{"compound": "Zn4RuMn", "space_group": "P4/mmm, #123", "method": "DFT (PBEsol)", "bulk modulus [GPa]": 130}
{"compound": "Si3CSn2", "space_group": "Imm2, #44", "method": "PET-OMAD-S (machine-learned potential)", "bulk modulus [GPa]": 85}
{"compound": "Bi2Zn2SrBa3Sb2", "space_group": "Pm, #6", "method": "hybrid DFT (HSE06)", "bulk modulus [GPa]": 32}
{"compound": "GaHgBr4", "space_group": "P-1, #2", "method": "HSE06+D3(BJ)", "bulk modulus [GPa]": 13}
{"compound": "Au2ScSb", "space_group": "I4/mmm, #139", "method": "DFT (PBEsol)", "bulk modulus [GPa]": 114}
{"compound": "Po3TeCl4", "space_group": "Cm", "method": "PET-MAD-S 1.6+D3(BJ) (machine-learned potential)", "bulk modulus [GPa]": 18}
{"compound": "SrCuGe3", "space_group": "I4mm", "method": "DFT (PBEsol)", "bulk modulus [GPa]": 73}
{"compound": "Pt2Zr", "space_group": "Immm, #71", "method": "hybrid DFT (HSE06)", "bulk modulus [GPa]": 198}
{"compound": "SnZn6O8", "space_group": "Fm-3m, #225", "method": "SevenNet-l3i5 (machine-learned potential)", "bulk modulus [GPa]": 139}
{"compound": "α-calcium dihydride", "method": "DFT (PBEsol)", "bulk modulus [GPa]": 50}
{"compound": "Lu2Ga2SiGe3O14", "space_group": "C2/m", "method": "DFT (PBEsol)", "bulk modulus [GPa]": 222}
{"compound": "Al2ScGaN4", "space_group": "Cm, #8", "method": "MACE-MPA-0 (machine-learned potential)", "bulk modulus [GPa]": 218}
{"compound": "GaZn2La3", "space_group": "P4/mmm, #123", "method": "hybrid DFT (HSE06)", "bulk modulus [GPa]": 48}
{"compound": "Al2AgTi", "space_group": "P-6m2, #187", "method": "DFT (r2SCAN)", "bulk modulus [GPa]": 115}
{"compound": "BiZrTi", "space_group": "I4/mmm, #139", "method": "DFT (PBEsol)", "bulk modulus [GPa]": 95}
{"compound": "Al6N5As", "space_group": "P31m", "method": "SevenNet-0+D3(BJ) (machine-learned potential)", "bulk modulus [GPa]": 168}
{"compound": "MgBe2S3", "space_group": "Cc", "method": "DFT (PBEsol)", "bulk modulus [GPa]": 81}
{"compound": "Cs3SO4F", "space_group": "P-43m, #215", "method": "SevenNet-0 (machine-learned potential)", "bulk modulus [GPa]": 24}
{"compound": "SnZrCl6", "space_group": "R-3", "method": "SOGGA", "bulk modulus [GPa]": 15}
{"compound": "IrRu7", "space_group": "Fm-3m", "method": "DFT (PBEsol)", "bulk modulus [GPa]": 350}
{"compound": "NbMo2Ir", "space_group": "Ama2", "method": "PET-OMAD-S (machine-learned potential)", "bulk modulus [GPa]": 255}
{"compound": "Ti2WTaC4", "space_group": "R3m, #160", "method": "PET-OMAD-S (machine-learned potential)", "bulk modulus [GPa]": 278}
{"compound": "Rh4W", "space_group": "I4/m, #87", "method": "PET-OMat-S (machine-learned potential)", "bulk modulus [GPa]": 254}
{"compound": "AlIn2P2As", "space_group": "Cm, #8", "method": "DFT (PBEsol)", "bulk modulus [GPa]": 68}
{"compound": "AgLiSO4", "space_group": "I-4, #82", "method": "PBEsol+D3", "bulk modulus [GPa]": 50}
{"compound": "ZrReS2Te2", "space_group": "P3m1", "method": "rVV10", "bulk modulus [GPa]": 43}
{"compound": "Pt3BaP", "space_group": "P4mm, #99", "method": "PET-MAD-S 1.6 (machine-learned potential)", "bulk modulus [GPa]": 121}
{"compound": "Ca2HgNBi", "space_group": "P4/mmm", "method": "hybrid DFT (HSE06)", "bulk modulus [GPa]": 62}
{"compound": "Sc3Rb3Te4Se2", "space_group": "C2/m, #12", "method": "DFT (PBEsol)", "bulk modulus [GPa]": 35}
{"compound": "Al3Rh2Ti", "space_group": "P4/mmm, #123", "method": "HISS", "bulk modulus [GPa]": 176}
{"compound": "Ag2Tl2Rb3CsTe4", "space_group": "Pm, #6", "method": "PET-OMat-S (machine-learned potential)", "bulk modulus [GPa]": 15}
{"compound": "Mg2PdAl", "space_group": "P63/mmc", "method": "PET-OMat-S (machine-learned potential)", "bulk modulus [GPa]": 76}